InGaZnO4 with an amorphous structure, O atom (bonded to 2 Ga and 1 Zn; 3.31 Å from the defect) at interstitial H (charge +1; as a hydroxyl; nearest metals Ga at 2.4 Å, Ga at 2.5 Å, In at 2.5 Å, In at 2.6 Å and Zn at 3.3 Å); r2SCAN (remark: such values missed their lab check; a learned potential made the glass); oxygen-17 quadrupolar coupling C_Q 5.61 MHz; quadrupolar asymmetry parameter ηQ 0.50